With r²SCAN on r²SCAN+rVV10 geometries, we obtain for a Si atom (bonded to N and 3 C) of intact adsorbed SiMe3(NMe2) on pristine RuAl (110) facet (coverage 1.00 × 10¹⁴ cm⁻²) (remark: the hole is probably overscreened in this small cell) a Bader charge on core-ionised Si, counting the hole's positive charge of 2.02 e and an adsorbate Bader electron gain in the core-hole state (overstates charge transfer) of 0.40.

With r²SCAN+rVV10//rev-vdW-DF2, we obtain for the surface reaction CHCHCHCHCC* + O* ⟶ CCHCHCHCC* + OH* on the Mo(111) slab (remark: not checked against measurements) a reaction energy relative to isolated adsorbed species, without coadsorbate interactions of -0.01 eV.

Calculations on amorphous Mo80N20 (a-Mo80N20) (melt-and-quench method) with PBEsol (remark: a learned potential made the glass) yield a ρ of 9.68 g/cm^3.

Calculations on P42/nmc Hf0.5Zr0.5O2 containing 12.5 cation% La, 6.25 cation% Ge and compensating vacancies on 3.12% of O sites (σ = 0, single SQS configuration, Hf13Zr13La4Ge2O62) with LDA (remark: the same calculation in r2SCAN+rVV10 missed its lab check; the tetragonal cell is distorted, and is tetragonal only on average; linear only in small fields) yield a tr(ε^S)/3 (static, relative) of 38.6, a smallest principal value of ε_r^S (static) of 26.0, an intermediate principal static dielectric constant (strain-clamped) of 28.0 and a maximum principal static dielectric constant, strain-clamped of 61.9.

With PBEsol on HSE06 geometries, we obtain for the (P_Si–H_i) defect complex in beta-N4Si3 (charge -1, spin 1/2, about C1 symmetry, nucleus: Si with 4 N at 1.73 to 1.75 Å, 2.91 Å from the atom with the most spin) (remark: this charge is never the stable one; the isotropic part lacks core polarization) a ²⁹Si isotropic hyperfine coupling constant of -32.9 MHz and a ²⁹Si dipolar hyperfine coupling T (A∥ = a_iso + 2T) of -2.07 MHz.

Calculations on an O atom (bonded to 2 In and 2 Zn at 1.93 to 2.29 Å) in amorphous multicomponent oxide with In, Ga and Zn cations in a mole ratio of 3:1:2 (quenched sample no. 3, free of defects) with r²SCAN with semicore states (remark: such values missed their lab check; a learned potential made the glass) yield a ¹⁷O C_Q of -1.83 MHz.

Calculations on CH3NC(CH3)(O)NCH3* on Ru(0001) with rev-vdW-DF2 yield a nearest surface Ru distance from adsorbate N of 2.09 angstrom, a nearest surface Ru distance from adsorbate O of 1.99 angstrom, a longest C-N bond length in the adsorbate of 1.55 angstrom, a C-C bond length of the adsorbed species of 1.52 angstrom and a d(C–O) in the adsorbate of 1.35 angstrom.

With PBEsol on r²SCAN geometries, we obtain for the antiphase boundary on (110) in ZnSe (space group F-43m) (after sliding sideways from the ideal structure, with 10×10²⁰ free electrons per cm³) (remark: not checked against measurements) a fault energy per unit area of 772 mJ/m².

With PBE0-D3(BJ)//ωB97X-D3(BJ), we obtain for the homogeneous gas-phase protolytic reaction between Co(CH2CHCH2)(CO)3 and HCl producing CoCl(CO)3 and CH3CHCH2 (remark: the same calculation in ωB97M-V missed its lab check on activation energies; part of the path wasn't followed, so the barrier may be higher) a ΔH‡ (298 K, singlet path, vs. separated reactants) of 52.9 kJ mol⁻¹.

Calculations on bis(cyclopentadienyl)ruthenium adsorbed on a full inhibitor layer of (dimethylamino)trimethylsilane (bound by SiMe3(NMe2) + H* → SiC3H9* + C2H7N; 0.7 per nm²) on methylated a-SiO2 (SiOCH model) with 2.8 Si-CH3 and 1.4 OH per nm² (cell footprint 1.45 nm², gas pressure set to 10 Pa) with transition-state theory on HSE06-D3(BJ)//r²SCAN+rVV10 (remark: not checked against measurements; one patch of a glass that a learned potential made; the slab may have a lower form; with estimated vibrations) yield a log10(θ) at adsorption-desorption equilibrium for the intact molecule, 250 °C, reactions ignored of -6.4.

With DD-RSH-CAM, we obtain for interstitial W in ZrSiO4 (space group I41/amd) a W–O nearest-neighbour bond length for charge +6 of 1.73 angstrom, a W–O nearest-neighbour bond length for charge +5 of 1.74 angstrom, a W–O nearest-neighbour bond length for charge +3 of 2.02 angstrom, a W–O nearest-neighbour bond length for charge +2 of 2.06 angstrom, a W–O nearest-neighbour bond length for charge +1 of 2.12 angstrom and a W–O nearest-neighbour bond length for charge 0 of 2.12 angstrom.

With RPBE, we obtain for the Al vacancy on fcc Al(210) (in a larger cell of 180 sites, ideal cut) (remark: not checked against measurements; this ideal face wouldn't be stable in equilibrium) a formation energy, with the bulk as the reference state of -0.02 eV.